First-principles data

## Ag2 Si1 Te3 (space group #9), (010) slab, 6.6 Å film
HSE06 hybrid DFT results
calculated bandgap energy: 0.96 eV

## Pb4S3Se (space group Pmmn), (100) surface, 10.5 Å film
HSE12 results
calculated bandgap energy: 0.57 eV

## As1 Ru1 Sb1 (space group #14), (010) slab, 16.1 Å film
HSE06 hybrid DFT results
calculated bandgap energy: 0.48 eV

## Fe2Rh3Cu (space group P-3m1), (10-10) surface, 7.2 Å film
HSE06 hybrid DFT results
calculated bandgap energy: 0.00 eV

## Cu3 In1 Se4 (space group #121)
HSE06 hybrid DFT results
calculated bandgap energy: 0.00 eV

## SrPd5Bi2 (space group Immm)
HSE06 hybrid DFT results
calculated bandgap energy: 0.00 eV

## Ni3 Si4 (space group #166), (10-11) slab, 9.3 Å film
HSE06 hybrid DFT results
calculated bandgap energy: 0.00 eV

## As4 Ge1 Sn1 Zn2 (space group #82), (100) slab, 11.5 Å film
HSEsol results
calculated bandgap energy: 0.87 eV

## Ge3 Rh1 Sr1 (space group #107), (100) slab, 6.6 Å film
MGGAC results
calculated bandgap energy: 0.00 eV

## MgSn3O4 (space group C2/m), sheet, 2 layers
HSEsol results
calculated bandgap energy: 2.19 eV

## tin monoarsenide, film with its surfaces parallel to the (100) planes, about 8 Å thick
HSE06 hybrid DFT results
calculated bandgap energy: 0.00 eV

## Ni2 Ta1 Te2 (space group #62), freestanding sheet, 1 layer
HSE12s results
calculated bandgap energy: 0.00 eV

## Cr1 Nb4 Si3 (space group #140), (101) slab, 4.4 Å film
DFT (PBEsol) results
calculated bandgap energy: 0.00 eV

## Ga-III (space group I4/mmm), (110) surface, 10.0 Å film
DFT (PBEsol) results
calculated bandgap energy: 0.00 eV
lab value: bulk Ga (phase not stated): band gap = 0 eV (a metal, no gap)

## Ag3 Al3 Ti1 W1 (space group #47)
PBEsol+DMFT results
calculated bandgap energy: 0.00 eV

## La1 Li1 Ni1 Sn1 (space group #216)
MS0 results
calculated bandgap energy: 0.59 eV